Computed values

* CaPtN [P4<sub>2</sub>/mmc, #131]: r2SCAN+rVV10 density of electronic states g(E) within roughly 0.2 eV on either side of the Fermi level 0.301 states/eV per atom, direction-averaged Drude plasma frequency 4.959 eV, Drude ħω_p (ab-plane component) 6.032 eV, c-axis Drude plasma frequency 1.000 eV, bulk resistivity × MFP, directional mean 14.95 10⁻¹⁶ Ω m², basal-plane ρλ 10.14 10⁻¹⁶ Ω m²
* InGa<sub>2</sub>P<sub>2</sub>As [I-4m2, #119]: DFT-PBEsol (remark: doubtful) ⟨ε<sub>∞</sub>⟩ 12.64, orientationally averaged refractive index in the long-wavelength limit 3.555
* YTiSe [P4/nmm]: DFT-HSE06 frequency of the lowest Γ-point optical mode (negative values denote imaginary frequencies) 71.72 1/cm
* KMg4P3 [P4/mmm]: MGGAC (remark: doubtful) hole effective mass (harmonic mean over directions) 0.837 m0